Simulation summary

We ran HSE06 on Al<sub>2</sub>MgO<sub>4</sub> spinel (-0.5% equibiaxial strain in (110)) and found that its mean electron mass is 0.39 electron masses.
We ran mBJ on CuAlF<sub>4</sub> (copper aluminum fluoride) (space group P-43m) (pressurized to 2 GPa) and found that its mean electron mass is 0.65 electron masses.
When ordered Hg<sub>0.2</sub>Zn<sub>0.8</sub>S<sub>0.4</sub>Se<sub>0.6</sub> (space group R3m) is calculated with r2SCAN, the mean electron mass is 0.13 electron masses.
Experimentally, unstrained CdF2 (Fm-3m) has an electron mass of 0.4 m_e. We ran PBEsol on cotunnite-type CdF<sub>2</sub> (+3% equibiaxial strain in (010)) and found that its mean electron mass is 0.32 electron masses.
When Ge<sub>4</sub>O<sub>9</sub>Pb (space group C2) (uniaxial strain ε = +3.6% along [100]) is calculated with r2SCAN (remark: doubtful), the mean electron mass is 2.10 electron masses.
When SrAuO<sub>2</sub> (strontium gold oxide) (space group C2/m) (uniaxial strain ε = -0.5% along [010]) is calculated with PBEsol, the mean electron mass is 0.49 electron masses.
We ran TASK on ordered GaTe<sub>0.5</sub>Se<sub>0.5</sub> (space group P6<sub>3</sub>mc) and found that its mean electron mass is 0.34 electron masses.
When ordered Al<sub>0.75</sub>In<sub>0.25</sub>PS<sub>3</sub>Se (space group P1) (in the Al<sub>3</sub>GaP<sub>4</sub>S<sub>12</sub>Se<sub>4</sub> lattice) is calculated with PBEsol, the mean electron mass is 0.70 electron masses.
When C<sub>8</sub>H<sub>6</sub>N<sub>2</sub>O<sub>2</sub>Se<sub>4</sub> (space group P-1) is calculated with HSE06+D3(BJ) (remark: doubtful), the mean electron mass is 0.72 electron masses.
When OsO<sub>4</sub> (osmium oxide) (space group I-42m) (pressurized to 4 GPa) is calculated with rSCAN, the mean electron mass is 1.68 electron masses.
When ordered In<sub>0.4</sub>Al<sub>0.6</sub>As<sub>0.6</sub>Sb<sub>0.4</sub> (space group Imm2) (+1% equibiaxial strain in (001)) is calculated with PBEsol, the mean electron mass is 0.04 electron masses.
When ordered BaLaCuSe<sub>1.5</sub>S<sub>1.5</sub> (space group Pm) (+3% equibiaxial strain in (001)) is calculated with PBEsol, the mean electron mass is 0.65 electron masses.
When C<sub>16</sub>H<sub>4</sub>Br<sub>4</sub>N<sub>4</sub> (space group P-1) (+1.2% equibiaxial strain in (100)) is calculated with HSEsol, the mean electron mass is 3.43 electron masses.
Experiment gives unstrained O2Ti (anatase, I41/amd) an electron mass of 1 m_e (approximate). When baddeleyite O<sub>2</sub>Ti (uniaxial strain ε = +2% along [010]) is calculated with PBEsol, the mean electron mass is 1.51 electron masses.
We ran r2SCAN+D4 on C<sub>6</sub>H<sub>6</sub>S<sub>6</sub> (space group P2<sub>1</sub>/c) (under uniaxial strain of +2.4% in the [010] direction, other dimensions fixed) and found that its mean electron mass is 1.64 electron masses.
When wolframite-type GaO<sub>4</sub>Ta (space group P2/c) (-1% equibiaxial strain in (010)) is calculated with PBEsol, the mean electron mass is 0.91 electron masses.
We ran LDA on La<sub>2</sub>ScInO<sub>6</sub> (lanthanum scandium indium oxide) (space group C2/m) and found that its mean electron mass is 0.89 electron masses.
When CsRb<sub>2</sub>ReO<sub>4</sub> (cesium rubidium rhenium oxide) (space group I-42m) is calculated with PBEsol, the mean electron mass is 0.95 electron masses.
When Ca<sub>3</sub>O<sub>14</sub>Sc<sub>3</sub>Si<sub>2</sub>Ta (space group P321) is calculated with r2SCAN (remark: doubtful), the mean electron mass is 4.77 electron masses.
We ran LDA on ordered Cd<sub>0.5</sub>Mg<sub>0.5</sub>Se (space group P3m1) and found that its mean electron mass is 0.12 electron masses.
When CuInBr<sub>4</sub> (copper indium bromide) (space group C2/m) is calculated with rev-vdW-DF2 (remark: doubtful: the gap is so narrow that the bands may be inverted), the mean electron mass is 0.37 electron masses.
When Cl (space group Pbca) is calculated with r2SCAN-L, the mean electron mass is 3.17 electron masses.
When MnO<sub>6</sub>RaTe (space group P312) (pressurized to 4 GPa) is calculated with SCAN, the mean electron mass is 0.97 electron masses.
We ran r2SCAN+rVV10 on C<sub>8</sub>H<sub>6</sub>I<sub>2</sub>N<sub>2</sub> (space group Pca2<sub>1</sub>) and found that its mean electron mass is 1.47 electron masses.